Calculated properties

compound, system, functional, ΔQ in the one-dimensional configuration coordinate diagram (-1/-2) [amu^½ Å], maximum ionic displacement between the -1 and -2 charge states [Å]
bromellite (beryllium oxide), "Be monovacancy (VBe), net spin 1 μB at charge -1 and 0 μB at charge -2", r2SCAN meta-GGA, 0.51, 0.04